Computed values

| Compound | Space group | Case | Method | Result | experiment |
|---|---|---|---|---|---|
| rutile (titanium(IV) oxide) | - | - | LDA | G_Hill 112.0 GPa; E_VRH 291.7 GPa; C11 292.9 GPa; C12 222.5 GPa; C13 173.3 GPa; C33 521.7 GPa | shear modulus 111 GPa (rutile), Young's modulus 283 GPa (rutile, ceramic), C11 273 GPa (rutile, single crystal, 293 K), C12 177.96 GPa (rutile, single crystal, 298 K), C13 149.6 GPa (rutile, single crystal, 298 K, adiabatic), C33 469.9 GPa (rutile, single crystal) |
| Pb2ZrHfO6 | Pmm2 | -2% biaxial strain in the (001) plane | GGA-PBEsol | volume 14 Å3/atom | - |
| YInN2 | P3m1 | - | LDA | CBM effective mass 0.12 m₀ | - |
| MgZnSe2 | P3m1, No. 156 | +2.25% [11-20] uniaxial strain | r²SCAN | CBM effective mass 0.16 m₀ | - |